First-principles data

| Compound | Symmetry | Theory | Remark | Result |
|---|---|---|---|---|
| marcasite-type nickel diantimonide | - | r2SCAN | - | percentage lattice strain Δa/a at 1% volume dilatation 0.38; percent change in lattice parameter b per 1% change in volume 0.29; Δc/c (%) per 1% ΔV/V 0.33 |
| monoclinic ordered In0.5Ga1.5O3 | Cm, No. 8 | r2SCAN | - | percentage lattice strain Δa/a at 1% volume dilatation 0.43; percent change in lattice parameter b per 1% change in volume 0.28; Δc/c (%) per 1% ΔV/V 0.50 |
| trigonal dichromium nitride (Cr2N) | P-31m, No. 162 | r2SCAN | In frozen waves, with the same functional and other k-points, the mode nearest to the one at 238 cm⁻¹ lies at 228, so that frequency is doubtful | percentage lattice strain Δa/a at 1% volume dilatation 0.36; Δc/c (%) per 1% ΔV/V 0.28 |
| NiAs-type nickel bismuthide | - | r2SCAN | - | percentage lattice strain Δa/a at 1% volume dilatation 0.33; Δc/c (%) per 1% ΔV/V 0.33 |
| Ga2Se5 | C2/m | r²SCAN+rVV10 | - | percentage lattice strain Δa/a at 1% volume dilatation 0.55; percent change in lattice parameter b per 1% change in volume 0.09; Δc/c (%) per 1% ΔV/V 0.52 |
| monoclinic lanthanum vanadite | - | r²SCAN+U | - | percentage lattice strain Δa/a at 1% volume dilatation 0.22; percent change in lattice parameter b per 1% change in volume 0.42; Δc/c (%) per 1% ΔV/V 0.30 |
| tetragonal La2MoO6 | I-42m, No. 121 | r2SCAN | - | percentage lattice strain Δa/a at 1% volume dilatation 0.42; Δc/c (%) per 1% ΔV/V 0.16 |
| LaPtAl | Pnma | r2SCAN | - | percentage lattice strain Δa/a at 1% volume dilatation 0.27; percent change in lattice parameter b per 1% change in volume 0.32; Δc/c (%) per 1% ΔV/V 0.41 |
| NiMn2O4 | Imma | r²SCAN+U | - | percentage lattice strain Δa/a at 1% volume dilatation 0.32; percent change in lattice parameter b per 1% change in volume 0.36; Δc/c (%) per 1% ΔV/V 0.32 |
| tetragonal ZrSnTe | P4/nmm, No. 129 | r2SCAN | - | percentage lattice strain Δa/a at 1% volume dilatation 0.33; Δc/c (%) per 1% ΔV/V 0.34 |
| indium vanadate-I | - | r2SCAN | - | percentage lattice strain Δa/a at 1% volume dilatation 0.32; percent change in lattice parameter b per 1% change in volume 0.37; Δc/c (%) per 1% ΔV/V 0.29 |
| orthorhombic copper germanium selenide | Imm2, No. 44 | r2SCAN | - | percentage lattice strain Δa/a at 1% volume dilatation 0.35; percent change in lattice parameter b per 1% change in volume 0.32; Δc/c (%) per 1% ΔV/V 0.33 |
| PrCoSi | P4/nmm | r²SCAN+rVV10 | - | percentage lattice strain Δa/a at 1% volume dilatation 0.12; Δc/c (%) per 1% ΔV/V 0.76 |
| famatinite Cu3SbS4 | I-42m | r2SCAN | - | percentage lattice strain Δa/a at 1% volume dilatation 0.34; Δc/c (%) per 1% ΔV/V 0.32 |
| MgCoGe | P4/nmm | r2SCAN | - | percentage lattice strain Δa/a at 1% volume dilatation 0.34; Δc/c (%) per 1% ΔV/V 0.31 |
| monoclinic Ca3Co2O6 | C2/c, No. 15 | r²SCAN+U | - | percentage lattice strain Δa/a at 1% volume dilatation 0.31; percent change in lattice parameter b per 1% change in volume 0.34; Δc/c (%) per 1% ΔV/V 0.36 |